Simulation summary

When WMoTe4 (space group Cm) is calculated with PBE+D3(BJ), the lowest optical-branch frequency at the BZ center (negative for an imaginary mode) is 72.47 1/cm.